First-principles data

aqueous oxidation of the Si-Si bond of Si(OH)-Si across the dimer of a nine-atom cage cut from Si(100) and capped with H (a cluster model of silicon) by H2O2, explicit solvation by 3 extra waters, 1 molar etchant, oxidation in more than one elementary step / B3LYP-D4/C-PCM (remark: this method missed its lab check) / G(top) − G(bottom) at 25 °C for the two points that set the ωB97M-V barrier: 88.4 kJ mol⁻¹
the aqueous cleavage of the Si-N bond of Si(OH)3-NHSiH3 (a cluster model of silicon nitride) by OH⁻ with N(CH3)4⁺, 3 further explicit waters, etchant at 1 mol/L, its parts already together, associative path / B3LYP-D4/C-PCM (remark: this method missed its lab check; ωB97M-V's Si-N barriers are far below those from measured etch rates) / G(top) − G(bottom) at 25 °C for the two points that set the ωB97M-V barrier: 82.2 kJ mol⁻¹
aqueous-phase scission of the silicon–oxygen bond in SiF₃-OSi(OH)₂F (a molecular model for SiO₂) by the OH⁻ ion, microsolvated by 3 extra waters, 1 mol/L etchant, associative route / B3LYP-D4/C-PCM (remark: this method missed its lab check) / G(top) − G(bottom) at 25 °C for the two points that set the ωB97M-V barrier: 74.4 kJ mol⁻¹
hydrolytic scission of the Si–Si bond of the silicon model cluster Si(SiH₃)F₂-SiH₃ in water with assistance from ethylenediamine (EDA), microsolvated by 3 extra waters, 1 mol/L etchant, associative route / B3LYP-D4/C-PCM (remark: this method missed its lab check) / G(top) − G(bottom) at 25 °C for the two points that set the ωB97M-V barrier: 40.5 kJ mol⁻¹
aqueous-phase scission of the silicon–germanium bond in SiH(GeH₃)F-GeH₃ (a molecular model for SiGe) by HF, microsolvated by 3 extra waters, 1 mol/L etchant, associative route / B3LYP-D4/C-PCM (remark: this method missed its lab check; ωB97M-V's barriers for Ge and SiGe are far above those from measured etch rates) / G(top) − G(bottom) at 25 °C for the two points that set the ωB97M-V barrier: 103.6 kJ mol⁻¹
Si-O bond-breaking step in wet etching of low-k OSG (modeled by the Si(CH₃)₃-OSiH₃ cluster) by HF plus H₃O⁺ in water, with 3 extra waters treated explicitly, 1 mol L⁻¹ preassembled etchant, direct pathway involving no adduct / B3LYP-D4/C-PCM (remark: this method missed its lab check) / G(top) − G(bottom) at 25 °C for the two points that set the ωB97M-V barrier: 91.7 kJ mol⁻¹
aqueous-phase scission of the hafnium–oxygen bond in Hf(OH)₃-OHf(OH)₃ (a molecular model for HfO₂) by NH₃, plus 3 explicit H2O, etchant conc. 1 M, route beginning with attachment of the incoming group to the metal / B3LYP-D4/C-PCM (remark: this method missed its lab check; the metal has fewer neighbors than in many solids, so may react far more easily than its film; the metal may hold too few waters; ωB97M-V's barriers on metals are below measured ones; forms with a further bridge, which can be much lower, were left out) / G(top) − G(bottom) at 25 °C for the two points that set the ωB97M-V barrier: 56.6 kJ mol⁻¹
aqueous cleavage of the Si-O bond of SiH(OSiH3)2-OSiH3 (a cluster model of hydrogen silsesquioxane) by acid hydrolysis with H3O⁺, microsolvated by 3 extra waters, 1 mol/L etchant, associative route / B3LYP-D4/C-PCM (remark: this method missed its lab check; probably too high, as the hydronium must stay beside the bond) / G(top) − G(bottom) at 25 °C for the two points that set the ωB97M-V barrier: 95.6 kJ mol⁻¹
Si-N bond scission by aqueous H₃PO₄ in Si(OH)₂F-NHSiH₃ (a model cluster for Si3N4), microsolvated by 3 extra waters, 1 mol/L etchant, associative route / B3LYP-D4/C-PCM (remark: this method missed its lab check; ωB97M-V's Si-N barriers are far below those from measured etch rates) / G(top) − G(bottom) at 25 °C for the two points that set the ωB97M-V barrier: 29.1 kJ mol⁻¹
splitting of the Si–Si bond of the SiGe model cluster SiH₂(OH)-Si(SiH₃)₂GeH₃ in water with HF₂⁻ as the etching species, microsolvated by 3 extra waters, 1 mol/L etchant, associative route / B3LYP-D4/C-PCM (remark: this method missed its lab check; rough, as its top isn't a saddle) / G(top) − G(bottom) at 25 °C for the two points that set the ωB97M-V barrier: 75.0 kJ mol⁻¹
aqueous cleavage of the Sn-O bond of Sn(OH)3-OIn(OH)2(H2O) (a cluster model of an oxide of In, Ga, Zn or Sn, such as IGZO or ITO) by HF with H3O⁺, pathway with the new ligand coordinating to the metal first, 3 additional explicit waters, preformed etchant complex at 1 mol/L / B3LYP-D4/C-PCM (remark: this method missed its lab check; the metal has fewer neighbors than in many solids, so may react far more easily than its film; the metal may hold too few waters; ωB97M-V's barriers on metals are below measured ones; forms with a further bridge, which can be much lower, were left out) / G(top) − G(bottom) at 25 °C for the two points that set the ωB97M-V barrier: 51.8 kJ mol⁻¹
H₃PO₄-assisted hydrolysis of the Si–N bond in the silicon nitride cluster model Si(NH₂)₃-NHSi(NH₂)₃ in aqueous solution, microsolvated by 3 extra waters, 1 mol/L etchant, associative route / B3LYP-D4/C-PCM (remark: this method missed its lab check; probably overstates the barrier, as another protonated group would leave first; ωB97M-V's Si-N barriers are far below those from measured etch rates) / G(top) − G(bottom) at 25 °C for the two points that set the ωB97M-V barrier: 39.1 kJ mol⁻¹